Q: What does PBEsol give for SnGe2SiO8 in Cmmm?
A: The static dielectric constant is 14.7.